First-principles data

## W, substitutional Ti (Ti_W), 1 in every 32 substituted
r²SCAN results
electronic density of states near the Fermi level (within about 0.4 eV): 0.388 states/eV per atom

## BaHfGe2Cl [Cc], Sn dopant on a Ge site (Sn_Ge) (4-fold site), with 25% tin
GGA-PBE results
electronic density of states near the Fermi level (within about 0.4 eV): 0.405 states/eV per atom

## Ta4CN2 [I4/mmm], O dopant on a N site (O_N), with 10% oxygen
r²SCAN results
electronic density of states near the Fermi level (within about 0.4 eV): 0.388 states/eV per atom

## CGe4Si7 [Cm]
GFN1-xTB (tight binding) results
electronic density of states near the Fermi level (within about 0.4 eV): 0.140 states/eV per atom

## Pd, substitutional Ga (Ga_Pd), 1 in every 27 substituted
RPBE results
remark: doubtful
electronic density of states near the Fermi level (within about 0.4 eV): 1.411 states/eV per atom

## WMo3N4 [P-3m1], neutral W on the Mo site (W_Mo) (site 1 of 2), 32 atoms per supercell
LDA results
electronic density of states near the Fermi level (within about 0.4 eV): 0.400 states/eV per atom

## RbKBa6 [P-6m2]
r²SCAN results
electronic density of states near the Fermi level (within about 0.4 eV): 1.533 states/eV per atom

## Ti3Nb3Al2C4 [P-3m1]
r²SCAN results
electronic density of states near the Fermi level (within about 0.4 eV): 0.299 states/eV per atom